Calculated properties

- SrThN₂ (R3̄m): r²SCAN+rVV10 theoretical density 7.97 g/cm³, energy relative to the most stable decomposition products -184 meV/atom, atomization energy per atom 6.07 eV/atom
- V₃Hg (Pm3̄n), spin-restricted: DFT (r2SCAN) theoretical density 9.92 g/cm³, atomization energy per atom 3.40 eV/atom, total density of states (TDOS) at E_F 1.983 per eV per atom
- Si₂B₂O₇ (Cm): DFT (r2SCAN) theoretical density 1.26 g/cm³, energy relative to the most stable decomposition products 36 meV/atom, atomization energy per atom 6.55 eV/atom
- Mn₃FeIr₆ (P4/mmm): DFT (r2SCAN) theoretical density 16.73 g/cm³, atomization energy per atom 6.01 eV/atom, total density of states (TDOS) at E_F 0.675 per eV per atom
- K₂VO₃ (Cmcm): r²SCAN+U+rVV10 theoretical density 3.24 g/cm³, energy relative to the most stable decomposition products -20 meV/atom
- CrO2F2 (P21/c): r²SCAN+rVV10 theoretical density 3.31 g/cm³, energy relative to the most stable decomposition products 115 meV/atom, atomization energy per atom 4.27 eV/atom
- ordered Rb₀.₈Li₀.₂Cl (I4/m): r²SCAN+rVV10 theoretical density 3.02 g/cm³, atomization energy per atom 3.33 eV/atom
- NbNBr (Pmmn): r²SCAN+rVV10 theoretical density 5.36 g/cm³, energy relative to the most stable decomposition products 27 meV/atom, atomization energy per atom 5.52 eV/atom, total density of states (TDOS) at E_F 0.23 per eV per atom
- LuAgOSe (P4/nmm): r²SCAN+rVV10 theoretical density 9.02 g/cm³, energy relative to the most stable decomposition products 57 meV/atom, atomization energy per atom 5.45 eV/atom
- LaThI6 (I4/m): r²SCAN+rVV10 theoretical density 5.96 g/cm³, energy relative to the most stable decomposition products 82 meV/atom, atomization energy per atom 3.90 eV/atom
- MnF₃ (manganese(III) fluoride) (R3̄): r²SCAN+U+rVV10 theoretical density 3.76 g/cm³, energy relative to the most stable decomposition products 22 meV/atom; vs experimental value: MnF3 (triclinic, distorted rhombohedral, P-1): density 3.66 g/cm³ (powder, X-ray diffraction)
- Mn₄Ta₂O₉ (P3̄c1): r²SCAN+U theoretical density 6.84 g/cm³, energy relative to the most stable decomposition products -22 meV/atom; vs experimental value: density 6.81 g/cm³ (hexagonal, Mn4Nb2O9 type, X-ray density)
- Na₄Cu₂S₃ (C2/m): DFT (r2SCAN) theoretical density 2.40 g/cm³, energy relative to the most stable decomposition products 51 meV/atom, atomization energy per atom 3.24 eV/atom
- CuMnF₄ (C2/m): DFT (PBE) theoretical density 4.23 g/cm³, energy relative to the most stable decomposition products 43 meV/atom, atomization energy per atom 3.98 eV/atom, total density of states (TDOS) at E_F 0.28 per eV per atom
- BaAu₂O₄ (Fmmm), spin-restricted: r²SCAN+rVV10 theoretical density 8.26 g/cm³, atomization energy per atom 4.17 eV/atom
- CaCu₃O₄ (Pm3̄n): DFT (r2SCAN) theoretical density 5.74 g/cm³, atomization energy per atom 4.54 eV/atom
- AcF3 (P63/m): DFT (r2SCAN) theoretical density 6.35 g/cm³, atomization energy per atom 6.05 eV/atom; vs experimental value: AcF3 (LaF3 type, P-3c1): density 7.88 g/cm³ (X-ray diffraction)
- Li₅AuAs₂ (Pmma): r²SCAN+rVV10 theoretical density 4.89 g/cm³, energy relative to the most stable decomposition products 16 meV/atom, atomization energy per atom 2.95 eV/atom
- PtGeBr6 (R-3): r²SCAN+rVV10 theoretical density 5.09 g/cm³, energy relative to the most stable decomposition products 136 meV/atom, atomization energy per atom 2.75 eV/atom
- V2O5 (C2), no spin: DFT (r2SCAN) theoretical density 2.27 g/cm³, atomization energy per atom 5.79 eV/atom; vs experimental value: V2O5 (Pmmn): density 3.36 g/cm³ (293 K), cohesive energy 5.6292 eV per atom (0 K)
- Rb₃As₇ (P1): r²SCAN+rVV10 theoretical density 3.68 g/cm³, atomization energy per atom 2.80 eV/atom
- Eu₃Lu₃O₂N₄ (P4/mmm): DFT (r2SCAN) theoretical density 10.10 g/cm³, atomization energy per atom 5.90 eV/atom, total density of states (TDOS) at E_F 0.68 per eV per atom
- Ti₃P (I4̄): DFT (r2SCAN) theoretical density 4.72 g/cm³, energy relative to the most stable decomposition products 15 meV/atom, atomization energy per atom 5.27 eV/atom, total density of states (TDOS) at E_F 0.62 per eV per atom; vs experimental value: Ti3P (P42/n): density 4.64 g/cm³ (X-ray)
- C₁₀S₄Cl₄ (P1̄): r²SCAN+D4 theoretical density 2.06 g/cm³, energy relative to the most stable decomposition products 189 meV/atom
- Cs₂BeHBr₃ (P2₁/c): r²SCAN+rVV10 theoretical density 3.87 g/cm³, energy relative to the most stable decomposition products 64 meV/atom, atomization energy per atom 3.17 eV/atom
- NaAgMnI4 (I-4): r²SCAN+rVV10 theoretical density 4.32 g/cm³, energy relative to the most stable decomposition products 63 meV/atom, atomization energy per atom 2.72 eV/atom
- YNiPb (P6̄2m): DFT (r2SCAN) theoretical density 9.45 g/cm³, energy relative to the most stable decomposition products 15 meV/atom, atomization energy per atom 4.35 eV/atom, total density of states (TDOS) at E_F 0.46 per eV per atom
- triclinic iron vanadate (P1̄): r²SCAN+U theoretical density 3.64 g/cm³, energy relative to the most stable decomposition products 0 meV/atom; vs experimental value: density 3650 kg/m³
- BiTeBr (bismuth tellurobromide) (P3m1): r²SCAN+D4 theoretical density 6.48 g/cm³, energy relative to the most stable decomposition products -38 meV/atom; vs experimental value: density 6.65 g/cm³
- CsMnCrF₆ (F4̄3m): DFT (PBE) theoretical density 4.12 g/cm³, energy relative to the most stable decomposition products 103 meV/atom, atomization energy per atom 4.30 eV/atom; vs experimental value: CsMnCrF6 (cubic, Fd-3m): density 4.086 g/cm³ (X-ray density)
- Ni₄BeAs (Pmn2₁): DFT (r2SCAN) theoretical density 8.36 g/cm³, energy relative to the most stable decomposition products 34 meV/atom, atomization energy per atom 4.46 eV/atom, total density of states (TDOS) at E_F 0.32 per eV per atom
- CdSeO4·H2O (P21/c): DFT (r2SCAN) theoretical density 4.35 g/cm³, energy relative to the most stable decomposition products -16 meV/atom, atomization energy per atom 3.52 eV/atom